Calculated properties

An O atom (bonded to 2 In and 2 Zn; 3.93 Å from the defect) at interstitial H (charge +1; as a hydroxyl; nearest metals Zn at 2.5 Å, In at 2.6 Å, In at 2.6 Å, In at 2.7 Å and Ga at 2.9 Å) in low-density a-InGaZnO<sub>4</sub> model with ρ = 5.53 g·cm⁻³ was studied in LAK on r²SCAN geometries (remark: such values missed their lab check; a learned potential made the glass), where its quadrupole coupling C_Q of ¹⁷O equals -1.68 MHz.